Simulation summary

crystal & space group & method & result \\
\hline
Sc$_{2}$CoNi$_{3}$ & R-3m, #166 & r²SCAN & magnetic moment per atom 0.21 μB per atom \\
La$_{2}$MgAl$_{3}$ & R-3m, #166 & r²SCAN & unscreened Drude plasma energy 3.89 eV; minimum unscreened plasma energy over polarizations 3.21 eV; lowest bulk plasmon energy 12.51 eV; −ε′/ε″ (633 nm) 0.08; solar absorptivity of the opaque material 35 %; T$_{lum}$ (film thickness 10 nm) 17 % \\
Nb$_{2}$RhIrSn$_{2}$ & Pm, #6 & r²SCAN & m$_{e}$* along b 0.26 m_0; m$_{e}$* perpendicular to that axis 0.27 m_0 \\
NbMnNi4 & C2/m & r²SCAN & V/N 12.1 Å3/atom \\
Sr2IrPdGa4 & Amm2 & r²SCAN & Ir–Ga nearest-neighbor distance 2.55 Å; Pd–Ga nearest-neighbor distance 2.59 Å; Sr–Ir nearest-neighbor distance 3.05 Å; Sr–Pd nearest-neighbor distance 3.06 Å \\
Cs$_{2}$SrCu$_{2}$Cl$_{6}$ & C2/m, #12 & HSE & calculated band gap 4.23 eV \\
Cu5O2(PO4)2 & P-1 & r²SCAN & second-order elastic constant C$_{11}$ 94.8 GPa; second-order elastic constant C$_{12}$ 62.1 GPa; second-order elastic constant C$_{13}$ 57.0 GPa; second-order elastic constant C$_{22}$ 205 GPa; second-order elastic constant C$_{23}$ 77.7 GPa; second-order elastic constant C$_{33}$ 165 GPa \\
Pd$_{2}$Ag$_{3}$Au & Cmmm, #65 & r²SCAN & ε$_{2}$ at 3 eV excluding the intraband (Drude) term 9.6; ε$_{2}$ at 5 eV excluding the intraband (Drude) term 4.4 \\
La3BiO2 & I4/mmm & r²SCAN & V/N 23.9 Å3/atom \\
CaYGa$_{2}$ & Amm2, #38 & r²SCAN & second-order elastic constant C$_{44}$ 32.7 GPa; second-order elastic constant C$_{55}$ 44.7 GPa; second-order elastic constant C$_{66}$ 55.6 GPa \\
Ag6InBi & P-6m2 & r²SCAN & unscreened Drude plasma energy 5.61 eV; minimum unscreened plasma energy over polarizations 5.48 eV; lowest bulk plasmon energy 9.79 eV; −ε′/ε″ (633 nm) 1.2; solar absorptivity of the opaque material 26 %; T$_{lum}$ (film thickness 10 nm) 27 % \\
Dy2AuAl6Si4 & R-3m & r²SCAN & ε$_{2}$ at 3 eV excluding the intraband (Drude) term 17; ε$_{2}$ at 5 eV excluding the intraband (Drude) term 10 \\
Ba$_{4}$CuGa$_{3}$ & Pmm2, #25 & r²SCAN & crystallographic density D$_{x}$ 5.07 g/cc \\
Li$_{6}$Ce$_{2}$UN$_{6}$ & P-31m, #162 & HSE & calculated band gap 0.00 eV \\
LaRu$_{2}$Zn$_{2}$B & P4/mmm, #123 & r²SCAN & ε$_{2}$ at 0.5 eV excluding the intraband (Drude) term 60; ε$_{2}$ at 0.75 eV excluding the intraband (Drude) term 43; ε$_{2}$ at 1 eV excluding the intraband (Drude) term 30; ε$_{2}$ at 1.25 eV excluding the intraband (Drude) term 16; ε$_{2}$ at 1.5 eV excluding the intraband (Drude) term 13; ε$_{2}$ at 2 eV excluding the intraband (Drude) term 17 \\
yttrium sulfide & P2$_{1}$/m, #11 & r²SCAN & rate of change of the band gap with pressure -38.4 meV/GPa; calculated band gap volume deformation potential 2.89 eV; calculated direct-gap volume deformation potential a$_{V}$ 2.89 eV; inverse volume compressibility 75.3 GPa \\
MoH2Br8 & C2/m & r²SCAN+rVV10 shifted to the HSE06 gap & calculated optical absorption onset relative to E$_{g}$ 0.12 eV; photon energy at which the direct absorption coefficient reaches 10 μm⁻¹ 1.37 eV; direct contribution to the absorption coefficient at 589 nm 44 per μm; limiting efficiency of a 0.5-micrometre-thick solar cell based on the direct absorption spectrum 27.9 % \\
LaZr$_{9}$O$_{20}$ & P1, #1 & r²SCAN & K/G 2.74; longitudinal wave speed c$_{L}$ 7.07 km/s; sound velocity v$_{T}$ (shear mode) 3.50 km/s; mean sound speed 3.93 km/s; Debye temperature 513 K; minimum phonon thermal conductivity 1.5 W m-1 K-1 \\
V$_{2}$Mo$_{2}$Cr & Cmcm, #63 & r²SCAN & number of electrons in occupied 3d states per V atom 3.9; occupied V 3d band center relative to the Fermi level -1.62 eV; number of electrons in occupied 4d states per Mo atom 5.3; occupied Mo 4d band center relative to the Fermi level -2.43 eV; number of electrons in occupied 3d states per Cr atom 5.1; occupied Cr 3d band center relative to the Fermi level -1.74 eV \\
CoPt & Cm, #8 & r²SCAN & Co-site μ$_{spin}$ magnitude (incl. SOC) 2.17 μ_B; Pt-site μ$_{spin}$ magnitude (incl. SOC) 0.39 μ_B; net μ$_{spin}$ (SOC) 2.41 μB per formula unit \\
Ti$_{2}$Ga$_{3}$Al$_{3}$ & Pmmm, #47 & r²SCAN & spectral reflectance R(λ) at 450 nm 49 %; spectral reflectance R(λ) at 550 nm 49 %; spectral reflectance R(λ) at 633 nm 44 %; spectral reflectance R(λ) at 650 nm 44 % \\
KAg$_{2}$MnCl$_{6}$ & P1, #1 & r²SCAN+U+rVV10 & ρλ figure of merit along the worst transport axis 225 ×10⁻¹⁶ Ω m²; spin polarization of the current 96 % \\
KSrTiF$_{6}$ & Imma, #74 & r²SCAN+U shifted to the HSE06 gap & photon energy at which the direct absorption coefficient reaches 1 μm⁻¹ 5.37 eV; calculated optical absorption onset relative to E$_{g}$ 2.11 eV; photon energy at which the direct absorption coefficient reaches 10 μm⁻¹ 7.89 eV; direct contribution to the absorption coefficient at 589 nm 0.00 per μm; limiting efficiency of a 0.5-micrometre-thick solar cell based on the direct absorption spectrum 0.2 % \\
ScNi$_{2}$Ge$_{2}$Si & I4/mmm, #139 & r²SCAN & elastic shear modulus 61.6 GPa; E-modulus 160 GPa; Poisson's ratio σ 0.30; crystallographic density D$_{x}$ 6.19 g/cc; inverse volume compressibility 131 GPa; Ranganathan–Ostoja-Starzewski anisotropy index 0.41 \\